Simulation summary

[HSE06 hybrid DFT] orthorhombic WTiSi2 (Imm2): calculated band gap = 0.00 eV